crystal	space group	theory	theoretical E_gap [eV]
Al3Co2Cu	P4/mmm	mBEEF	0.00